Computed values

4H-SiC in P63mc, As on Si's site next to N on C's site, 4H polytype, charge +1, spin 1/2, on the hexagonal site of C and the quasi-cubic site of Si, about Cs symmetry, nucleus: C with 3 Si at 1.88 to 1.90 Å and 1 As at 1.92 Å, 1.92 Å from the atom with the most spin
functional: PBEsol on HSE06 geometries
isotropic ¹³C hyperfine coupling a: 8.72 MHz
axial ¹³C hyperfine coupling b (A∥ = a + 2b): 5.95 MHz
net spin on the atom (in its Voronoi cell): 0.062 electrons

C in Fd-3m, Cl on C's site, charge +1, spin 1, about C2v symmetry, nucleus: C with 4 C at 1.48 to 1.56 Å, 1.48 Å from the atom with the most spin, mean of 2 alike
functional: PBEsol on HSE06 geometries
isotropic ¹³C hyperfine coupling a: -2.26 MHz
axial ¹³C hyperfine coupling b (A∥ = a + 2b): -0.57 MHz
net spin on the atom (in its Voronoi cell): 0.004 electrons